Computed values

At the DFT (r2SCAN) level, Cd replacing Pb in antiferroelectric ZrPbO3 (4h Wyckoff site, 8 O neighbours, mean distance 2.73 Å) (remark: this charge state isn't settled) shows a Bader charge of the Cd atom (defect charge 0) of 1.30 e and a Bader charge of the Cd atom (defect charge -2) of 0.16 e.